Computed values

ZnBeGe2As4 [I-4] by strained cells' levels (r²SCAN, without spin-orbit coupling) → electron DP constant 3.2 eV
zircon (ZrSiO4) by Boltzmann equation in the hybrid HSE06 → wave-like tunneling fraction of κL at 300 K from the Boltzmann transport equation with HSE06 1.94 %, κph anisotropy ratio (max/min, 300 K, HSE06-BTE) 1.22, smallest eigenvalue of κ_lat (HSE06, phonon BTE, T = 300 K) 19.43 W m-1 K-1, mean fractional phonon linewidth ⟨Γ/ω⟩ at T = 300 K from HSE06 0.9 %, average lattice thermal conductivity at 300 K (HSE06) 20.84 W m-1 K-1; vs expt.: thermal conductivity = 6 W/(m K) (zircon)
Ta2MgO6 [Pbcn] by HSE06 → a-axis lattice thermal conductivity at 300 K (BTE, HSE06) 4.58 W m-1 K-1, lattice thermal conductivity along the b axis at 300 K from the Boltzmann transport equation with HSE06 5.16 W m-1 K-1, lattice part of the thermal conductivity parallel to c at 300 K (Boltzmann transport theory, HSE06 hybrid DFT) 8.17 W m-1 K-1, Λ50 at 300 K (phonon BTE, HSE06) 40.8 nm, HSE06-BTE average κ_lat at 300 K with no isotope scattering 6.02 W m-1 K-1, four-phonon scattering rate normalized to the total rate for heat-carrying phonons at 300 K (BTE at the HSE06 level) 3.0 %
Ag2HgSiSeS3 [Cm] by a fit to the RPA's screening (on r²SCAN's bands) → screening wavenumber 1.24 Å⁻¹